HSE06 predicts that interstitial H near the interface of orthorhombic Hf0.5Zr0.5O2(100) on amorphous SiO2 (4.1 Å into the orthorhombic Hf0.5Zr0.5O2 from interface 2, bonded to 1 O at charge +1, bonded to 1 Hf + 2 Zr at charge -1) (remark: one site in one model; one charge is only metastable; the H stays a proton, with its electrons on the stack's own atoms; its depth differs with its charge; this method missed its lab check) has a CTL (+1/0) relative to the o-Hf0.5Zr0.5O2 VBM of 5.82 eV, a transition level below conduction band of orthorhombic Hf0.5Zr0.5O2 (+1/0) of -0.26 eV, an ε(+1/0) − E_VBM, a-SiO2 of 6.22 eV and a trap depth below the conduction band of amorphous SiO2, +1/0 transition of 1.26 eV.